First-principles data

| compound | space group | functional | remark | highest-frequency Γ mode without LO–TO splitting [1/cm] |
|---|---|---|---|---|
| Fe₅Pt₆Co | Cmmm, No. 65 | PET-OMat-S (machine-learned potential) | without LO-TO splitting | 251 |